Computed values

At the B3LYP-D4/C-PCM level, the intermediate in the aqueous oxidation of the Ge-Ge bond of GeH2(OH)-GeH3 (a cluster model of germanium) by H2O2 (3 further explicit waters, etchant at 1 mol/L, multistep oxidation; at this point: adduct) shows a Ge(central)–Ge(leaving) bond length of 2.447 Å.

At the harmonic transition-state theory on r2SCAN+rVV10//rev-vdW-DF2 level, NH3(ads) → NH2(ads) + H(ads) on Ru(0001) at a NH precoverage of 5.9 nm⁻² (supercell area of 1.02 nm²) (remark: the same calculation in rev-vdW-DF2 missed its lab check on clean surfaces' barriers) shows a log10 k_f(200 °C) in s⁻¹ of 2.1, a log10 k_f(300 °C) in s⁻¹ of 4.1 and a log10 k_f(400 °C) in s⁻¹ of 5.4.

At the HSE06 on r2SCAN geometries level, an O atom (bonded to 4 Zn; 2.93 Å from the defect) at interstitial H (charge -1; as H on metal; nearest metals Zn at 1.7 Å, Zn at 1.8 Å, Zn at 2.2 Å, Zn at 2.7 Å and Zn at 2.9 Å) in non-crystalline In–Ga–Zn oxide with [In]:[Ga]:[Zn] = 1:1:4 (remark: such values missed their lab check; a learned potential made the glass; usually not the lowest form at this charge) shows a C_Q (e²qQ/h) of ¹⁷O of 3.76 MHz.

At the PBEsol level, the point defect B_i in zinc blende GaAs (at the global minimum of its migration energy profile) (remark: a rival form or path lies close; the same calculation in r2SCAN missed its lab check) shows a relaxation volume for q = +1, E_F at the VBM of 18.4 Å3 and a relaxation volume of the defect with charge +1, electron chemical potential at the CBM of 35.5 Å3.